{"formula": "Sc3Ir2Zn", "sg": "P4/mmm", "xc": "PBEsol", "DOS within ~0.2 eV of EF [states/eV per atom]": 0.372, "G_Hill [GPa]": 68.09, "polycrystalline Young's modulus (Hill) [GPa]": 174.4, "C11 [GPa]": 216.5, "C12 [GPa]": 97.58, "C13 [GPa]": 98.14}
{"formula": "Pt3Rh", "sg": "Pm-3m", "xc": "LAK", "DOS within ~0.2 eV of EF [states/eV per atom]": 1.815, "Fermi-surface average of vF [10⁵ m/s]": 3.362}
{"formula": "Zn2Sn3Te5", "sg": "R-3m", "case": "at 6 gigapascals", "xc": "PBEsol", "DOS within ~0.2 eV of EF [states/eV per atom]": 0.221}
{"formula": "Hf4BP3", "sg": "Pm-3m", "case": "at 1.5 gigapascals", "xc": "LDA (VWN)", "DOS within ~0.2 eV of EF [states/eV per atom]": 0.366}
{"formula": "khatyrkite (CuAl2)", "xc": "PBEsol", "DOS within ~0.2 eV of EF [states/eV per atom]": 0.344}
{"formula": "GaAgLa", "sg": "P63/mmc", "xc": "OFR2", "DOS within ~0.2 eV of EF [states/eV per atom]": 0.948}
{"formula": "YPtAlGe", "sg": "Cmcm", "case": "-4.5% biaxial strain in the (001) plane, other dimensions held", "xc": "BEEF-vdW", "DOS within ~0.2 eV of EF [states/eV per atom]": 0.439, "strain-induced change in total energy [meV/atom]": 65.07, "average of the two in-plane principal stresses (tension taken as positive) [GPa]": -12.99}
{"formula": "Zn2Au7", "sg": "P-31m", "xc": "LDA", "DOS within ~0.2 eV of EF [states/eV per atom]": 0.248}
{"formula": "Ga2Pd5Sr", "sg": "Immm", "case": "(100) biaxial strain, ε = -2.4%", "xc": "PBEsol", "DOS within ~0.2 eV of EF [states/eV per atom]": 0.289, "strain-induced change in total energy [meV/atom]": 12.81, "average of the two in-plane principal stresses (tension taken as positive) [GPa]": -5.017}
{"formula": "Ta5C3P2", "sg": "R-3m", "case": "-1.5% uniaxial strain along [0001]", "xc": "r2SCAN", "DOS within ~0.2 eV of EF [states/eV per atom]": 0.265, "strain-induced change in total energy [meV/atom]": 3.125, "σ (uniaxial, tension positive) [GPa]": -5.154}
{"formula": "InZr2N", "sg": "P63/mmc", "case": "sheared by +4.5% between the [0001] and [1-100] axes", "xc": "r2SCAN", "DOS within ~0.2 eV of EF [states/eV per atom]": 0.406, "strain-induced change in total energy [meV/atom]": 10.18, "shearing stress [GPa]": 4.114}
{"formula": "Re2YLaCSi2", "sg": "Cm", "xc": "PBEsol", "DOS within ~0.2 eV of EF [states/eV per atom]": 0.545}
{"formula": "rock-salt YSb", "sg": "Fm-3m", "xc": "HSE06", "DOS within ~0.2 eV of EF [states/eV per atom]": 0.093}
{"formula": "MoSrF6", "sg": "R-3m", "xc": "rev-vdW-DF2", "DOS within ~0.2 eV of EF [states/eV per atom]": 0.968, "degree of spin polarisation around EF [%]": 100, "maximum atom-resolved spin moment [μ_B]": 1.706}
{"formula": "FeHfSr2O6", "sg": "Fm-3m", "xc": "LDA", "DOS within ~0.2 eV of EF [states/eV per atom]": 0.353, "degree of spin polarisation around EF [%]": -100, "maximum atom-resolved spin moment [μ_B]": 1.629}
{"formula": "Ni3Pt2CoFe2", "sg": "Pmmm", "xc": "PBEsol", "DOS within ~0.2 eV of EF [states/eV per atom]": 0.679, "degree of spin polarisation around EF [%]": -44.38, "maximum atom-resolved spin moment [μ_B]": 2.918}
{"formula": "Zn2RuTi3", "sg": "P4/mmm", "case": "+3% [001] uniaxial strain, lateral dimensions fixed", "xc": "HSE06", "DOS within ~0.2 eV of EF [states/eV per atom]": 0.242}
{"formula": "Mg4PtRh", "sg": "Cmmm", "xc": "LDA", "DOS within ~0.2 eV of EF [states/eV per atom]": 0.334}
{"formula": "W2Ta", "sg": "Fd-3m", "xc": "PBEsol", "DOS within ~0.2 eV of EF [states/eV per atom]": 0.920, "G_Hill [GPa]": 89.51, "polycrystalline Young's modulus (Hill) [GPa]": 242.2, "C11 [GPa]": 365.3, "C12 [GPa]": 229.7, "C44 [GPa]": 107.8}
{"formula": "Pt3Nb", "sg": "Pmmn", "case": "(001) biaxial strain, ε = -1%", "xc": "r2SCAN", "DOS within ~0.2 eV of EF [states/eV per atom]": 0.562, "strain-induced change in total energy [meV/atom]": 4.661, "average of the two in-plane principal stresses (tension taken as positive) [GPa]": -4.695}
{"formula": "TaZn7", "sg": "Fm-3m", "case": "+3% uniaxial strain along [111]", "xc": "HSE06", "DOS within ~0.2 eV of EF [states/eV per atom]": 0.180}
{"formula": "ordered ZrTa1.5Nb0.5N", "sg": "P4mm", "xc": "r2SCAN", "DOS within ~0.2 eV of EF [states/eV per atom]": 0.613}
{"formula": "TiRh", "sg": "P4/mmm", "case": "-1.5% uniaxial strain along [001]", "xc": "HSE12s", "remark": "doubtful: the average over energy may be far from the value at the Fermi level itself, and can even change the other way", "DOS within ~0.2 eV of EF [states/eV per atom]": 0.800}
{"formula": "Sc2Pd2Sn", "sg": "P4/mbm", "xc": "PBEsol+SOC", "DOS within ~0.2 eV of EF [states/eV per atom]": 0.595}
{"formula": "Mg2Hf2C", "sg": "R-3m", "case": "cell parameters taken from Hf2In2C", "xc": "PBEsol", "DOS within ~0.2 eV of EF [states/eV per atom]": 0.433}
{"formula": "Al", "case": "sheared by +3.38% between the [001] and [110] axes", "xc": "HISS", "DOS within ~0.2 eV of EF [states/eV per atom]": 0.320, "Fermi-surface average of vF [10⁵ m/s]": 16.79}
{"formula": "CoFe2B2", "sg": "Immm", "case": "at 10 gigapascals", "xc": "N12", "DOS within ~0.2 eV of EF [states/eV per atom]": 0.801, "degree of spin polarisation around EF [%]": -29.86, "maximum atom-resolved spin moment [μ_B]": 1.487}
{"formula": "Ni6CoFe", "sg": "P4/mmm", "xc": "PBEsol", "DOS within ~0.2 eV of EF [states/eV per atom]": 1.353, "degree of spin polarisation around EF [%]": -78.30, "maximum atom-resolved spin moment [μ_B]": 2.785, "E_MAE (easy axis > 0) [meV/atom]": -0.023, "MAE per unit volume (positive for easy-axis anisotropy) [MJ/m³]": -0.357, "atomic orbital magnetic moment (most magnetic element) [μ_B]": 0.051}
{"formula": "BiZnP", "sg": "P3m1", "xc": "LDA", "DOS within ~0.2 eV of EF [states/eV per atom]": 0.371, "Fermi-surface average of vF [10⁵ m/s]": 8.306}
{"formula": "Rh5VNb4", "sg": "P4/mmm", "case": "(001) biaxial strain, ε = +0.75%", "xc": "PBEsol", "DOS within ~0.2 eV of EF [states/eV per atom]": 0.907, "average of the two in-plane principal stresses (tension taken as positive) [GPa]": 2.645}
{"formula": "Pd3Pt4Mn", "sg": "I4/mmm", "xc": "LDA", "DOS within ~0.2 eV of EF [states/eV per atom]": 1.293, "degree of spin polarisation around EF [%]": 16.66, "maximum atom-resolved spin moment [μ_B]": 3.532}
{"formula": "AuCaO2", "sg": "Cmmm", "xc": "r2SCAN", "DOS within ~0.2 eV of EF [states/eV per atom]": 0.042, "G_Hill [GPa]": 43.84, "polycrystalline Young's modulus (Hill) [GPa]": 116.7, "ν_VRH": 0.331, "isotropic aggregate VP [km/s]": 4.645, "isotropic aggregate VS [km/s]": 2.336}